Na2BaSrB2O6 [Cm, #8], (100)-plane biaxial strain: -1% by DFT-HSE06 → volume 13 A^3/atom